Within DFT-r2SCAN, Hf4InGaP2 in P-6m2 is found to have an avg. Im ε$_{inter}$ for λ from 800 to 2500 nm of 33.
B33 NiZr was studied in DFT-r2SCAN, where its avg. Im ε$_{inter}$ for λ from 800 to 2500 nm equals 43.
Within DFT-r2SCAN, monoclinic Sr$_3$Zn$_2$Sn$_4$ intermetallic in C2/m is found to have an avg. Im ε$_{inter}$ for λ from 800 to 2500 nm of 15.
Within r2SCAN+rVV10, monoclinic GeLa$_4$P$_2$S in P2/m is found to have an avg. Im ε$_{inter}$ for λ from 800 to 2500 nm of 14.
Within DFT-r2SCAN, tetragonal VWFe intermetallic in P4/nmm is found to have an avg. Im ε$_{inter}$ for λ from 800 to 2500 nm of 34.
Within DFT-r2SCAN, hexagonal IrZnIn$_2$ intermetallic in P6$_3$/mmc is found to have an avg. Im ε$_{inter}$ for λ from 800 to 2500 nm of 14.
orthorhombic Ag$_2$Au$_3$Zn$_2$ intermetallic in Immm was studied in DFT-r2SCAN, where its avg. Im ε$_{inter}$ for λ from 800 to 2500 nm equals 33.
Within DFT-r2SCAN, monoclinic Ta$_2$Ga$_2$Al intermetallic in C2/c is found to have an avg. Im ε$_{inter}$ for λ from 800 to 2500 nm of 29.
NbPd2Au in Pm was studied in DFT-r2SCAN, where its avg. Im ε$_{inter}$ for λ from 800 to 2500 nm equals 26.
Within r2SCAN+rVV10, monoclinic palladium titanium selenide (PdTi$_2$Se$_6$) in C2/m is found to have an avg. Im ε$_{inter}$ for λ from 800 to 2500 nm of 12.
Within DFT-r2SCAN, tetragonal lanthanum ruthenium iridium germanide (LaRuIrGe$_2$) in I-4m2 is found to have an avg. Im ε$_{inter}$ for λ from 800 to 2500 nm of 17.
Within DFT-r2SCAN, monoclinic Sr$_5$Al$_2$Sn$_5$ intermetallic in C2/m is found to have an avg. Im ε$_{inter}$ for λ from 800 to 2500 nm of 20.